Simulation summary

- Ag2CuAl2 (I4mm): HSE06 energy of formation -0.06 eV per atom
- Ca2SnO4 (Pbam), +3% biaxial strain in the (010) plane: PBEsol+D3(BJ) energy relative to the unstrained cell 16.20 meV/atom, mean in-plane stress, positive in tension 6.447 GPa
- Fe₃Ni₂ (P4/mmm), uniaxial strain ε = +1.6% along [100]: PBEsol+DMFT largest lasting moment of a d shell in the paramagnet 2.262 μB, largest instantaneous moment of a d shell 2.603 μB
- MnPtCu₂ (P4/mmm), at a pressure of 7.5 GPa: PBEsol+SOC net moment 1.12 μB per atom